Computed values

1. vanadium on Mo's site beside O on S's site in free-standing monolayer 2H-MoS2: HSE06 hybrid DFT favoured charge state q for E_F in the middle of the gap -1 e, most positive stable charge state 0.00 e, minimum stable defect charge q_min -1 e
2. Ga on B's site in free-standing monolayer h-BN: r2SCAN+rVV10 favoured charge state q for E_F in the middle of the gap 0.00 e
3. Br adsorbed on free-standing single-layer 2H-WS2: HSE06 hybrid DFT (remark: a charge is only barely stable) favoured charge state q for E_F in the middle of the gap 0.00 e, most positive stable charge state 1 e, minimum stable defect charge q_min -1 e